| compound | space group | case | theory | work function [eV] |
|---|---|---|---|---|
| FeB-type zirconium monogermanide (110) | - | slab thickness = 6.8 Å | BEEF-vdW | 3.84 |
| LaRhSi (001) | #198 | slab thickness = 12.7 Å | rMS-RPBEl | 3.03 |